First-principles data

1. amorphous Ga-Zn oxide (Ga:Zn = 1:1), O atom (bonded to 2 Ga and 1 Zn; 3.05 Å from the defect) at an O vacancy (charge 0; the missing O was bonded to 1 Ga and 3 Zn; nearest metals Zn at 1.6 Å, Zn at 1.6 Å, Zn at 1.9 Å, Ga at 2.2 Å and Ga at 3.2 Å): HSE06 on r²SCAN geometries (remark: such values missed their lab check; a learned potential made the glass) C_Q(¹⁷O) 5.18 MHz
2. a-In-Ga-O (cation ratio In:Ga = 1:5), O atom (bonded to 2 Ga at 1.79 Å), pristine structure from quench run 3: r²SCAN (remark: such values missed their lab check; a learned potential made the glass) C_Q(¹⁷O) 5.43 MHz, ηQ 0.89
3. a-Ga-Zn-O (cation ratio Ga:Zn = 5:1), O atom (bonded to 2 Ga and 1 Zn; 2.61 Å from the defect) at two interstitial H from a split H2 (charge 0; as one H on metal and a hydroxyl; the metals nearest to either H are Ga at 1.6 Å, Ga at 2.4 Å, Ga at 2.5 Å, Zn at 2.8 Å and Ga at 3.0 Å): LAK on r²SCAN geometries (remark: such values missed their lab check; a learned potential made the glass) C_Q(¹⁷O) 3.52 MHz
4. amorphous In-Ga-Zn oxide (In:Ga:Zn = 3:2:1), O atom (bonded to 2 In and 1 Ga at 1.85 to 2.19 Å), defect-free, quenched sample 5: r²SCAN (remark: such values missed their lab check; a learned potential made the glass) C_Q(¹⁷O) 2.75 MHz, ηQ 0.75